With DFT-PBEsol, we obtain for WIn$_6$O$_{12}$ in R$\bar{3}$ a mean electron mass of 0.25 m_e.

Calculations on Zr$_3$Ge$_3$N$_8$ in Imm2 (uniaxial strain ∥ [001]: +2%, transverse dimensions constant) with DFT-PBE yield a mean electron mass of 0.26 m_e.

With RPBE+D3, we obtain for ordered AlSe$_{0.25}$S$_{0.75}$ in P$\bar{6}$m2 a mean electron mass of 0.55 m_e.

Calculations on SnHfCd$_2$O$_6$ in C2/m with DFT (r2SCAN) yield a mean electron mass of 0.28 m_e.

With DFT-PBEsol, we obtain for Ba3HfTi2O9 in P4/mmm (at 6 GPa) a mean electron mass of 0.61 m_e.

Calculations on SnHfSr$_2$O$_6$ in I4/m with revTPSS yield a mean electron mass of 0.37 m_e.

Calculations on Ge$_2$N$_2$O in Cc (uniaxial strain ∥ [010]: +1%, transverse dimensions constant) with WC yield a mean electron mass of 0.33 m_e.

Calculations on Ge$_2$Si in Imma (+2.25% [001]/[100] shear strain) with DFT-PBEsol (remark: doubtful: the gap is so narrow that the bands may be inverted) yield a mean electron mass of 0.18 m_e.

With DFT (LDA), we obtain for a sheet of Pb3SO6 a mean electron mass of 0.61 m_e.

Calculations on TiHfLaKO$_6$ in F$\bar{4}$3m (at 3 gigapascals) with DFT-PBEsol yield a mean electron mass of 0.59 m_e.

With DFT-PBE, we obtain for ideal β-cristobalite GeO2 in Fd-3m a mean electron mass of 0.33 m_e.

Calculations on alpha-silicon nitride in P31c (uniaxial [0001] strain of +2.4%) with GFN1-xTB (tight binding) yield a mean electron mass of 1.01 m_e. In the lab, Si3N4 (amorphous) shows an electron mass of 0.5 m_e (film, approximate value).

With DFT (LDA), we obtain for HfWO5 in Pmc21 a mean electron mass of 2.32 m_e.

With DFT-PBE, we obtain for ordered Y$_3$In$_{0.5}$Ga$_{0.5}$N$_4$ in C2/m (remark: doubtful) a mean electron mass of 0.34 m_e.

With DFT-PBEsol, we obtain for LaYO$_3$ (lanthanum yttrium oxide) in P3m1 (uniaxial [0001] strain of -2%) (remark: doubtful) a mean electron mass of 1.10 m_e.

With SCAN, we obtain for AlScYN$_3$ in Imm2 (at 4 gigapascals) (remark: doubtful) a mean electron mass of 0.32 m_e.